At the r2SCAN level, B_Si-Cu_i in diamond cubic silicon in Fd-3m, no. 227 (in its lowest form at each charge) shows an algebraically smallest eigenvalue of P_ij, the elastic dipole tensor, in the 0 charge state (positive if the crystal expands) of -7.3 eV, a median of the three elastic dipole tensor eigenvalues for the defect with charge 0 (positive when the crystal tends to expand) of -6.1 eV and a maximum eigenvalue of the elastic dipole tensor P_ij for q = 0 (positive = expansive) of -6.1 eV.
According to r2SCAN, Re_Hf in baddeleyite-type hafnium oxide (in its lowest form at each charge) (remark: the supercell may bias an open shell's anisotropy; not checked against measurements) has a lowest principal elastic dipole moment at charge -1 and E_F = E_v (positive sign: defect expands the lattice) of -4.5 eV, a middle eigenvalue of the elastic dipole tensor, charge state -1, E_F at the valence band maximum (positive for lattice expansion) of 2.5 eV and a P_1 in the -1 charge state for E_F = E_v (elastic dipole principal values ordered P_1 ≥ P_2 ≥ P_3, positive for dilatation of the crystal) of 6.0 eV.
At the DD-r²SCAN level, N on O's site next to interstitial F in InGaZnO4 in P2/m (with its cations ordered, in its lowest form at each charge) (remark: the pair may not be bound; not checked against measurements) shows a lowest principal elastic dipole moment at charge -2 and E_F = E_v (positive sign: defect expands the lattice) of 3.7 eV, a middle eigenvalue of the elastic dipole tensor, charge state -2, E_F at the valence band maximum (positive for lattice expansion) of 12.2 eV and a P_1 in the -2 charge state for E_F = E_v (elastic dipole principal values ordered P_1 ≥ P_2 ≥ P_3, positive for dilatation of the crystal) of 17.0 eV.
According to DD-r²SCAN, Al_N in wurtzite aluminum nitride in P63mc, no. 186 (in its lowest form at each charge) (remark: not checked against measurements) has a lowest principal elastic dipole moment at charge +1 and E_F = E_v (positive sign: defect expands the lattice) of 21.8 eV, a middle eigenvalue of the elastic dipole tensor, charge state +1, E_F at the valence band maximum (positive for lattice expansion) of 21.8 eV and a P_1 in the +1 charge state for E_F = E_v (elastic dipole principal values ordered P_1 ≥ P_2 ≥ P_3, positive for dilatation of the crystal) of 29.0 eV.